Calculated properties

Formula, Theory, Common logarithm of the number of holes per cubic centimeter, Supersaturation Δμ [eV]
"4H-SiC:Al ([Al] = 10^17.6 cm⁻³, growth temperature 1200 °C, anion share 1)", VASP (PBEsol), 17.16, -0.940